Task: estimate the r2SCAN result for the (112̄0) facet of Mg₂InN (R3̄m, rhombohedral) (slab thickness = 4.8 Å).
Answer: mean nearest-neighbour distance 2.322 Å, vertical distance between the film's topmost and bottommost nuclei 3.394 Å and minimum interatomic distance 1.983 Å

Task: estimate the r2SCAN result for the (010) facet of SrRh₂B₂ (Fddd, orthorhombic) (slab thickness = 7.0 Å).
Answer: mean nearest-neighbour distance 2.219 Å, vertical distance between the film's topmost and bottommost nuclei 5.626 Å and minimum interatomic distance 1.972 Å

Task: estimate the PBEsol result for the (100) facet of Au₉Sn (C2/m, monoclinic) (slab thickness = 18.6 Å).
Answer: mean nearest-neighbour distance 2.803 Å, vertical distance between the film's topmost and bottommost nuclei 17.53 Å and minimum interatomic distance 2.709 Å

Q: What does r2SCAN give for the (112̄0) facet of Pd₂Cu₇ (P3̄1m, trigonal) (slab thickness = 9.0 Å)?
A: The mean nearest-neighbour distance is 2.482 Å, the vertical distance between the film's topmost and bottommost nuclei is 7.870 Å and the minimum interatomic distance is 2.432 Å.

Q: What does r2SCAN give for the (100) surface of CeOsSi3 (I4mm) (6.2 Å film)?
A: The mean nearest-neighbour distance is 2.491 Å, the vertical distance between the film's topmost and bottommost nuclei is 4.281 Å and the minimum interatomic distance is 2.286 Å.

Task: estimate the r2SCAN result for the (101̄0) facet of SrAu₂Ga (P6₃/mmc, hexagonal) (slab thickness = 11.7 Å).
Answer: mean nearest-neighbour distance 2.773 Å, vertical distance between the film's topmost and bottommost nuclei 10.15 Å and minimum interatomic distance 2.612 Å

Q: What does r2SCAN give for the (010) facet of PbSn₅Se₆ (C2/m, monoclinic) (slab thickness = 6.3 Å)?
A: The mean nearest-neighbour distance is 2.908 Å, the vertical distance between the film's topmost and bottommost nuclei is 4.053 Å and the minimum interatomic distance is 2.841 Å.

Q: What does r2SCAN+D3(BJ) give for a 2D form of AgS₂ (Fmmm, orthorhombic) (2L)?
A: The mean nearest-neighbour distance is 2.200 Å, the geometric thickness (center to center of the outermost atoms) is 9.948 Å and the mean interlayer d-spacing is 6.495 Å.

Task: estimate the PBEsol result for the (110) facet of Sc₅FeZn₄ (P4/mmm, tetragonal) (slab thickness = 9.1 Å).
Answer: mean nearest-neighbour distance 2.715 Å, vertical distance between the film's topmost and bottommost nuclei 7.092 Å and minimum interatomic distance 2.494 Å

Task: estimate the r2SCAN result for the (100) facet of La₅NiTe₂ (Pbam, orthorhombic) (slab thickness = 12.1 Å).
Answer: mean nearest-neighbour distance 2.978 Å, vertical distance between the film's topmost and bottommost nuclei 11.44 Å and minimum interatomic distance 2.663 Å

Q: What does r2SCAN give for the (0001) facet of Y₂Pt₆P (R3̄m, rhombohedral) (slab thickness = 22.7 Å)?
A: The mean nearest-neighbour distance is 2.484 Å, the vertical distance between the film's topmost and bottommost nuclei is 20.38 Å and the minimum interatomic distance is 2.340 Å.

Task: estimate the PBEsol result for a (100) film of MgAg2Cu (about 10 Å thick ({110} on the underlying tetragonal axes), with Au for the outermost Ag).
Answer: mean nearest-neighbour distance 2.746 Å, geometric thickness (center to center of the outermost atoms) 8.336 Å and nearest-neighbor distance between a substituted site and the rest of the film 2.708 Å

Q: What does r2SCAN give for the (100) surface of Ca5LaN4 (C2/m) (15.2 Å film)?
A: The mean nearest-neighbour distance is 2.418 Å, the vertical distance between the film's topmost and bottommost nuclei is 12.63 Å and the minimum interatomic distance is 2.368 Å.

Q: What does PBEsol give for the (110) facet of Cs₂TaBr₂I₄ (C2/m, monoclinic) (slab thickness = 19.3 Å)?
A: The mean nearest-neighbour distance is 2.920 Å, the vertical distance between the film's topmost and bottommost nuclei is 16.22 Å and the minimum interatomic distance is 2.535 Å.

Task: estimate the HSE06 result for the (112̄0) facet of NaBeP (P6̄m2, hexagonal) (slab thickness = 20.1 Å).
Answer: mean nearest-neighbour distance 2.365 Å, vertical distance between the film's topmost and bottommost nuclei 18.85 Å and minimum interatomic distance 1.943 Å

Q: What does r2SCAN give for the (101̄1) facet of Ca₄Se₃ (R3̄m, rhombohedral) (slab thickness = 10.6 Å)?
A: The mean nearest-neighbour distance is 2.823 Å and the minimum interatomic distance is 2.700 Å.

Task: estimate the r2SCAN result for the (110) surface of Fe2Ni3Cu (P4/mmm) (3.5 Å film).
Answer: mean nearest-neighbour distance 2.389 Å, vertical distance between the film's topmost and bottommost nuclei 2.068 Å and minimum interatomic distance 2.326 Å

Task: estimate the r2SCAN result for the (110) surface of MgLa2 (P4/mmm) (10.6 Å film).
Answer: mean nearest-neighbour distance 3.401 Å, vertical distance between the film's topmost and bottommost nuclei 8.345 Å and minimum interatomic distance 3.354 Å

Task: estimate the r2SCAN result for the (100) facet of Ca₂Ni₂Ga₃ (C2/m, monoclinic) (slab thickness = 13.4 Å).
Answer: mean nearest-neighbour distance 2.524 Å, vertical distance between the film's topmost and bottommost nuclei 11.72 Å and minimum interatomic distance 2.388 Å

Task: estimate the PBEsol result for a thin film exposing the (100) face of NbPd (thickness ≈ 9 Å, indices referred to the ordered cell, V substituted for the outermost Nb).
Answer: mean nearest-neighbour distance 2.575 Å, geometric thickness (center to center of the outermost atoms) 6.601 Å and nearest-neighbor distance between a substituted site and the rest of the film 2.553 Å

Q: What does r2SCAN give for the (110) facet of RuNiCuAl₂ (I4mm, tetragonal) (slab thickness = 4.2 Å)?
A: The mean nearest-neighbour distance is 2.440 Å, the vertical distance between the film's topmost and bottommost nuclei is 2.222 Å and the minimum interatomic distance is 2.360 Å.

Task: estimate the r2SCAN result for the (010) facet of Cs₂BaCd₂Te₄ (C2/m, monoclinic) (slab thickness = 9.4 Å).
Answer: mean nearest-neighbour distance 3.055 Å, vertical distance between the film's topmost and bottommost nuclei 7.513 Å and minimum interatomic distance 2.646 Å

Task: estimate the r2SCAN result for the (100) facet of WPt₃ (Pmmn, orthorhombic) (slab thickness = 6.8 Å).
Answer: mean nearest-neighbour distance 2.684 Å, vertical distance between the film's topmost and bottommost nuclei 4.564 Å and minimum interatomic distance 2.601 Å

Task: estimate the PBEsol result for the (100) facet of Nb₈Co (I4/mmm, tetragonal) (slab thickness = 9.6 Å).
Answer: mean nearest-neighbour distance 2.655 Å, vertical distance between the film's topmost and bottommost nuclei 7.825 Å and minimum interatomic distance 2.477 Å

Task: estimate the r2SCAN result for the (101) surface of Mg4FeRh5 (P4/mmm) (9.0 Å film).
Answer: mean nearest-neighbour distance 2.587 Å, vertical distance between the film's topmost and bottommost nuclei 8.346 Å and minimum interatomic distance 2.429 Å

Q: What does r2SCAN give for the (100) surface of Zn2InAl2 (I4/mmm) (5.9 Å film)?
A: The mean nearest-neighbour distance is 2.563 Å, the vertical distance between the film's topmost and bottommost nuclei is 3.864 Å and the minimum interatomic distance is 2.340 Å.

Q: What does r2SCAN give for the (001) facet of Au₆CuIn₂ (P4₂/mnm, tetragonal) (slab thickness = 6.0 Å)?
A: The mean nearest-neighbour distance is 2.780 Å, the vertical distance between the film's topmost and bottommost nuclei is 4.683 Å and the minimum interatomic distance is 2.622 Å.

Task: estimate the r2SCAN result for the (010) surface of NbW4Mo2 (Fmm2) (8.9 Å film).
Answer: mean nearest-neighbour distance 2.691 Å, vertical distance between the film's topmost and bottommost nuclei 6.901 Å and minimum interatomic distance 2.660 Å

Q: What does r2SCAN give for the (101̄0) facet of FeCo₈Ni₃ (P3̄1m, trigonal) (slab thickness = 3.7 Å)?
A: The mean nearest-neighbour distance is 2.324 Å, the vertical distance between the film's topmost and bottommost nuclei is 2.288 Å and the minimum interatomic distance is 2.268 Å.

Task: estimate the HSE06 result for the (010) surface of MgCd2STe2 (Imm2) (19.9 Å film).
Answer: mean nearest-neighbour distance 2.625 Å, vertical distance between the film's topmost and bottommost nuclei 18.15 Å and minimum interatomic distance 2.515 Å

Task: estimate the PBEsol result for the (101) facet of CeSbTe (P4/nmm, tetragonal) (slab thickness = 7.8 Å).
Answer: mean nearest-neighbour distance 3.038 Å, vertical distance between the film's topmost and bottommost nuclei 6.933 Å and minimum interatomic distance 2.909 Å

Task: estimate the r2SCAN result for the (112̄0) facet of Ta₂MoN₃ (P6̄m2, hexagonal) (slab thickness = 8.7 Å).
Answer: mean nearest-neighbour distance 2.126 Å, vertical distance between the film's topmost and bottommost nuclei 7.167 Å and minimum interatomic distance 2.045 Å